First-principles data

When an ordered monolayer of the sulfonic acid C10H5F17O3S (R-SO3H → RSO3* + H*, R = 1H,1H,2H,2H-perfluorodecyl, H* on a surface anion) on pristine (0001) face of the α polymorph of Al<sub>2</sub>O<sub>3</sub> (molecular coverage 2.56 nm⁻², 1 per periodic cell) is calculated with optB88-vdW on rev-vdW-DF2 geometries (remark: not checked against measurements), the ΔE<sub>rxn</sub> per molecule (vs uncoated surface + gas, negative if favourable) is -4.10 eV.
When an ordered monolayer of the thiol C12H23F3S (R-SH → RS* + ½ H2, R = 12,12,12-trifluorododecyl) on bare (0001)-oriented ruthenium surface (molecular coverage 3.97 nm⁻², 1 per periodic cell) is calculated with r2SCAN+rVV10 on rev-vdW-DF2 geometries (remark: not checked against measurements), the ΔE<sub>rxn</sub> per molecule (vs uncoated surface + gas, negative if favourable) is -3.31 eV and the work function Φ of the uncoated substrate is 5.17 eV.
When an ordered monolayer of the carboxylic acid C9H18O2 (R-COOH → RCOO* + ½ H2, R = octyl) on bare (110)-oriented tungsten surface (molecular coverage 3.54 nm⁻², 1 per periodic cell) is calculated with BEEF-vdW on rev-vdW-DF2 geometries (remark: not checked against measurements; a carboxylate has bent over, and binds through its carbon too), the ΔE<sub>rxn</sub> per molecule (vs uncoated surface + gas, negative if favourable) is -2.21 eV.
When an ordered monolayer of the thiol C6H6S (R-SH → RS* + ½ H2, R = phenyl) on bare (111)-oriented copper surface (molecular coverage 3.64 nm⁻², 1 per periodic cell) is calculated with rev-vdW-DF2 (remark: not checked against measurements; without the metal adatoms that real thiolates bind), the ΔE<sub>rxn</sub> per molecule (vs uncoated surface + gas, negative if favourable) is -1.41 eV and the SAM formation energy per area vs the unfunctionalized surface and gas-phase precursor (favorable when negative) is -5.1 eV/nm².
When an ordered monolayer of the thiol C4H10S (R-SH → RS* + ½ H2, R = butyl) on bare Mo(110) (3.58 molecules per nm², 1 per cell) is calculated with BEEF-vdW on rev-vdW-DF2 geometries (remark: not checked against measurements), the ΔE<sub>rxn</sub> per molecule (vs uncoated surface + gas, negative if favourable) is -2.41 eV and the work function Φ of the uncoated substrate is 4.79 eV.
When an ordered monolayer of the thiol C10H5F17S (R-SH → RS* + H*, R = 1H,1H,2H,2H-perfluorodecyl, H* on a surface anion) on clean (-111) surface of monoclinic HfO<sub>2</sub> (molecular coverage 3.44 nm⁻², 3 per periodic cell) is calculated with rev-vdW-DF2 (remark: not checked against measurements; protons moved, so the layer isn't quite the equation's product), the ΔE<sub>rxn</sub> per molecule (vs uncoated surface + gas, negative if favourable) is -1.92 eV and the SAM formation energy per area vs the unfunctionalized surface and gas-phase precursor (favorable when negative) is -6.6 eV/nm².
We ran BEEF-vdW on rev-vdW-DF2 geometries on an ordered monolayer of the alkyne C6H10 (R-C≡CH → RCC* + ½ H2, R = butyl) on bare (0001)-oriented cobalt surface (molecular coverage 3.81 nm⁻², 1 per periodic cell) (remark: not checked against measurements) and found that its ΔE<sub>rxn</sub> per molecule (vs uncoated surface + gas, negative if favourable) is -1.54 eV and its work function Φ of the uncoated substrate is 5.13 eV.